First-principles data

ordered Ge1.5Si1.5N4 (C2) by GGA-PBEsol => mean electronic dielectric constant ε∞ 5.236
SnGeSiN4 (P21/m) by SevenNet-l3i5 (machine-learned potential) => lowest Γ-point phonon frequency excluding acoustic modes (imaginary reported as negative) 76.68 cm^-1